First-principles data

TiSi(210) slab with one Mo atom substituted at the Ti site 5.1 Å below its Si/Ti-terminated surface, a > c > b | rev-vdW-DF2 | z(Mo) − z(top atoms of clean surface) -5.14 Å | Mo displacement from the ideal lattice site 0.01 Å | Mo–Si NN distance 2.54 Å | partial charge on Mo from Bader analysis 0.17 e | maximum relaxation distance of any host atom 0.05 Å